Simulation summary

Task: estimate the HISS + transition-state theory with r²SCAN prefactors result for interstitial H in amorphous In-Hf-Zn oxide (In:Hf:Zn = 3:1:2) (mean over samples) (remark: a learned potential made the glass; the activation energy is too high, to judge by measurements on In-Ga-Zn oxides).
Answer: log₁₀(D / cm² s⁻¹) at 100 °C for E_F = E_CBM, including trapping at q = -1 -21.5, log₁₀(D / cm² s⁻¹) at 200 °C for E_F = E_CBM, including trapping at q = -1 -17.2, log₁₀(D / cm² s⁻¹) at 300 °C for E_F = E_CBM, including trapping at q = -1 -14.4 and log₁₀(D / cm² s⁻¹) at 400 °C for E_F = E_CBM, including trapping at q = -1 -12.4

Q: What does DD-PBE0 give for F_i in a-In-Ga-Zn-O (In:Ga:Zn = 1:3:6) (avg. over sites) (remark: a learned potential made the glass; not checked against measurements; a lower hop is often missed; one hop doesn't show how mobile it is)?
A: The minimum F jump barrier, charge state -1 is 0.85 eV.